DFT results

According to HSE06, BaSrTaNbO6 (space group F-43m) (remark: doubtful: it includes the strain energy of another functional's geometry) has an energy of mixing from Ba2TaNbO6 and Sr2TaNbO6 in the Fm-3m structure of 3.524 meV/atom.